Mn2Pt3Ni5 in P4/mmm was studied in DFT-PBEsol, where its magnetization M equals 0.99 Bohr magnetons per atom.

Mn3 Pt1 in P-4m2 (+1.6% axial strain along [100] at fixed cross-section) was studied in DFT-r2SCAN, where its magnetization M equals 0.00 Bohr magnetons per atom.

Within DFT-r2SCAN, L10 MnGa in P4/mmm (uniaxial strain ε = +2% along [110]) (remark: not the ground state) is found to have a magnetization M of 0.00 Bohr magnetons per atom.

Within DFT-PBEsol, F5 Fr1 K1 Mn1 in Pmmm ([001], [100] shear strain component = +5.4%) is found to have a magnetization M of 0.00 Bohr magnetons per atom.

Within PBEsol+SOC, Ba2 Co1 Hg1 O4 in P2/m is found to have a magnetization M of 0.37 Bohr magnetons per atom.

Within DFT-HSE06, Hf1 Mg3 Pt6 Ti2 in Cmmm is found to have a magnetization M of 0.14 Bohr magnetons per atom.

Cr5 Ir1 in P4/mmm (under biaxial strain of +1.5% in the (001) plane) was studied in OFR2 (remark: doubtful), where its magnetization M equals 0.38 Bohr magnetons per atom.

Within DFT-HSE06, Mn3IrRhSe8 in Cm (remark: not the ground state) is found to have a magnetization M of 0.85 Bohr magnetons per atom.

Within OFR2, Co6 Ta1 V1 in Pmm2 (remark: doubtful) is found to have a magnetization M of 0.64 Bohr magnetons per atom.

Within DFT-HSE06, nickel metaborate in C2/c (spin spiral, turn angle 90°) is found to have a magnetization M of 0.00 Bohr magnetons per atom.

Within DFT-HSE06, Mn2FeCoC4 in I-4 (-2.4% uniaxial strain along [001]) is found to have a magnetization M of 0.67 Bohr magnetons per atom.

Within DFT-HSE06, paramontroseite vanadium dioxide in Pnma (uniaxial strain ε = -1% along [001]) is found to have a magnetization M of 0.33 Bohr magnetons per atom.

TiNiSi-type MnCoSi (under biaxial strain of +1% in the (001) plane) was studied in DFT-r2SCAN, where its magnetization M equals 1.31 Bohr magnetons per atom.

Au1 Co2 Cu2 In1 in P3m1 (at 8 gigapascals) was studied in DFT-PBEsol, where its magnetization M equals 0.33 Bohr magnetons per atom.

Within DFT-HSE06, Bi1 Fe1 O4 in I4_1md (remark: doubtful: a missing or small moment may come from starting with too little spin, or none) is found to have a magnetization M of 0.50 Bohr magnetons per atom.

K1 O3 Ru1 in P2_1/m was studied in DFT-HSE06, where its magnetization M equals 0.20 Bohr magnetons per atom.

2H-vanadium disulfide ([1-100], [0001] shear strain component = +2.4%) was studied in rev-vdW-DF2, where its magnetization M equals 0.25 Bohr magnetons per atom.

Ni4Au2Ag3 in C2/m (on the lattice of Pd4Au2Ag3) was studied in DFT-HSE06 (remark: doubtful: the cell isn't fully relaxed), where its magnetization M equals 0.45 Bohr magnetons per atom.

Ba2 Co1 Fe1 O6 in Fm-3m was studied in PBEsol+SOC, where its magnetization M equals 0.63 Bohr magnetons per atom.

Fe13 Ge3 in Pm-3m (uniaxial strain ε = -3% along [111]) was studied in DFT-r2SCAN, where its magnetization M equals 1.91 Bohr magnetons per atom.

Cu7 Nb1 in Fm-3m (under biaxial strain of +1.6% in the (001) plane) was studied in DFT-PBEsol (remark: doubtful), where its magnetization M equals 0.20 Bohr magnetons per atom.

Hf1 Nb2 Ni4 Si8 Ta1 in I4mm (FM ordering) was studied in DFT-HSE06, where its magnetization M equals 0.18 Bohr magnetons per atom.

Al1 Cu2 Fe4 Hf4 In3 Rh2 in Fmm2 (+1% biaxial (001) strain at constant perpendicular cell length) was studied in HSE12s (remark: doubtful), where its magnetization M equals 0.34 Bohr magnetons per atom.

Within PBEsol+SOC, Al1 Co1 Nb1 Ni1 in F-43m is found to have a magnetization M of 0.18 Bohr magnetons per atom.